formula	symmetry	system	method	remark	result
hydroxylated monoclinic ZrO2(001), with 7.5 bridging OH per nm²	-	band of the bend of OH bonded to two Zr (the 4th highest in wavenumber of 4 such; one mode per cell) at the reacting site after the step O-H* + MoO2Cl2 → O-MoO2Cl* + HCl, 1.1 nm² cell	PBEsol	not checked against measurements; the product may have lower forms; less sure, as it couples to atoms that were held	infrared intensity (per cell, field normal to the surface) 10 km/mol
β-gallium sesquioxide	C2/m	As(Ga) defect, charge +1, spin 1/2, on the Ga site with 4 O at a mean 1.84 Å, about Cs symmetry, nucleus: O with 1 As at 1.92 Å and 3 Ga at 2.04 to 2.08 Å, 1.92 Å from the atom with the most spin	r2SCAN on HSE06 geometries	this charge is never the stable one	quadrupole coupling eQVzz/h of ¹⁷O -4.35 MHz; net spin on the atom (in its Voronoi cell) 0.232 electrons